When rhombohedral CrAlO3 [R-3] is calculated with r2SCAN+rVV10, the enthalpy of formation is -2.9 eV/atom. When orthorhombic AlLa2Si2 [Immm] is calculated with PBEsol, the enthalpy of formation is -0.7 eV/atom.